First-principles data

| formula | system | method | min. d(C–Ti), adsorbate C to surface Ti [Å] |
|---|---|---|---|
| BMe3 adsorbed on bare TiN(100) | coverage 0.86 per nm², intact | rev-vdW-DF2 | 2.48 |